VMnO4 (No. 15) | r²SCAN+U | magnetic moment: 0.00 Bohr magnetons per atom
Mg5N2TeCl2 (No. 139) | r²SCAN+rVV10 | magnetic moment: 0.00 Bohr magnetons per atom
Co4FeMnTi2 (No. 123) | r2SCAN meta-GGA | magnetic moment: 1.32 Bohr magnetons per atom
HfCoLu2O6 (No. 14) | r²SCAN+U | magnetic moment: 0.00 Bohr magnetons per atom
zinc blende LiI | r²SCAN+rVV10 | magnetic moment: 0.00 Bohr magnetons per atom
stannite GaZn2CuSe4 | r²SCANh | magnetic moment: 0.00 Bohr magnetons per atom
ordered Cs0.6Li0.4F (No. 38) | r2SCAN meta-GGA | magnetic moment: 0.00 Bohr magnetons per atom
Ni3V2 (No. 71) | r2SCAN meta-GGA | magnetic moment: 0.00 Bohr magnetons per atom
Cs2Zr(BO3)2 (R-3m) | r²SCAN+rVV10 | magnetic moment: 0.00 Bohr magnetons per atom
Mn3CoMg2O8 (No. 12) | r2SCAN meta-GGA | magnetic moment: 0.57 Bohr magnetons per atom
NH4CdCl3-type SnRbI3 | r²SCAN+rVV10 | magnetic moment: 0.00 Bohr magnetons per atom
Sr2GeS4 (No. 4) | r2SCAN meta-GGA | magnetic moment: 0.00 Bohr magnetons per atom
Hg2Cs (No. 140) | r2SCAN meta-GGA | magnetic moment: 0.00 Bohr magnetons per atom
RuCrSr2O6 (No. 36) | PBE+U | magnetic moment: 0.00 Bohr magnetons per atom
NiDy2KO5 (No. 12) | r²SCAN+U (remark: 4f moments left out) | magnetic moment: 0.11 Bohr magnetons per atom
TiTaNb5Mo (R3m) | r²SCAN+rVV10 | magnetic moment: 0.00 Bohr magnetons per atom
MoGeSi (No. 107) | r2SCAN meta-GGA | magnetic moment: 0.00 Bohr magnetons per atom
Al9Pd8Fe4Mn3 (No. 123) | r2SCAN meta-GGA | magnetic moment: 0.20 Bohr magnetons per atom
RhSn4 (P3121) | r2SCAN meta-GGA | magnetic moment: 0.00 Bohr magnetons per atom
CoKCl3 (No. 221) | r²SCAN+U | magnetic moment: 0.00 Bohr magnetons per atom
RhO2H (Pnnm) | r2SCAN meta-GGA | magnetic moment: 0.00 Bohr magnetons per atom
Tl3AgSe2O6 (No. 164) | r²SCAN+rVV10 | magnetic moment: 0.00 Bohr magnetons per atom
V2OF5 (No. 1) | r²SCAN+U | magnetic moment: 0.38 Bohr magnetons per atom
Li2CsCl3 (No. 36) | r²SCAN+rVV10 | magnetic moment: 0.00 Bohr magnetons per atom